| Crystal | Space group | System | Theory | Result |
|---|---|---|---|---|
| tetragonal Ba4 Ge3 O10 | I4/mmm | - | HSE | calculated min. direct gap 2.301 eV |
| trigonal Ag2 S2 Sr1 | P-3m1 | - | GGA-PBEsol | calculated min. direct gap 0.728 eV |
| orthorhombic B2 Cd1 O4 | Cccm | +1.6% strain along the [100] axis, no transverse cell relaxation | HSE | calculated min. direct gap 4.896 eV |
| rhombohedral Cd2 S1 Se1 | R3m | biaxially strained by +3% in the (0001) plane | optB86b-vdW | calculated min. direct gap 0.533 eV |
| rhombohedral In2 La2 N7 Sc3 | R3m | - | GGA-PBEsol | calculated min. direct gap 0.868 eV |
| trigonal Bi4 S3 Sb2 | P-3m1 | - | HSE06+D3 | calculated min. direct gap 0.934 eV |
| tetragonal Fr4 Na4 Se1 Te3 | I4mm | +3% strain along the [110] axis, no transverse cell relaxation | HSE | calculated min. direct gap 2.387 eV; E(ε) − E(0) 2.990 meV per atom; σ (uniaxial, tension positive) 0.796 GPa |
| CdSnF6 | Fm-3m | on the lattice of CaSnF6 | r2SCAN0 | calculated min. direct gap 7.245 eV |